DFT results

- La2VAsO8 [I-4m2]: r2SCAN meta-GGA electron band mass 2.35 m_0
- Cu3TaS3Te [R3m]: DFT (PBEsol) electron band mass 1.19 m_0
- InGaAlBSb4 [I-4]: SOGGA (remark: doubtful) electron band mass 0.23 m_0
- Ba2Bi2O2Se3 [C2/m]: r2SCAN+D3(BJ) (remark: doubtful) electron band mass 0.38 m_0
- Sr3As2 [P-3m1]: r2SCAN meta-GGA (remark: doubtful: it relaxed to a cell whose proportions differ from the given one's by over 8%) electron band mass 0.60 m_0
- AlGa3Si2O10 [Pnn2]: r2SCAN meta-GGA electron band mass 0.39 m_0
- NaLiSe [R-3m]: DFT (PBEsol) electron band mass 0.24 m_0
- Ga5PAs3Sb [Imm2]: LAK electron band mass 0.09 m_0
- PbSi4C5 [I-4m2]: mBEEF electron band mass 0.32 m_0
- CaPbCdO2Br2 [Cm]: mTASK (remark: doubtful) electron band mass 0.82 m_0
- NaCu3TiS4 [P-43m]: DFT (PBEsol) electron band mass 1.57 m_0
- BeCuGaSe3 [Cm]: DFT (PBEsol) electron band mass 0.12 m_0
- Cs2Rb2KNa3S4 [Fmm2]: TASK electron band mass 0.43 m_0
- AgZn3InTe5 [P1]: r2SCAN meta-GGA electron band mass 0.10 m_0
- Sr3Se2Te [P-3m1]: N12 electron band mass 0.37 m_0
- LiHfPtTl [F-43m]: TASK electron band mass 1.13 m_0
- Ba3ZrSn2O9 [P-3m1]: r2SCAN meta-GGA electron band mass 0.35 m_0
- RbN3 [P4/mmm]: DFT-LDA electron band mass 0.68 m_0
- Li2CdSnSe2Te2 [C2]: r2SCAN meta-GGA electron band mass 0.19 m_0
- Rb3AgMg4Sb4 [I4mm]: r2SCAN meta-GGA (remark: doubtful: the gap is so narrow that the bands may be inverted) electron band mass 0.35 m_0
- AlIn3S4Se2 [Cm]: r2SCAN meta-GGA electron band mass 0.30 m_0
- ZrTiSnS6 [P3m1]: mTASK (remark: doubtful) electron band mass 0.59 m_0
- Cd5SSeTe3 [R3m]: r2SCAN meta-GGA electron band mass 0.10 m_0
- SrZnOTe [P63mc]: DFT-LDA electron band mass 0.17 m_0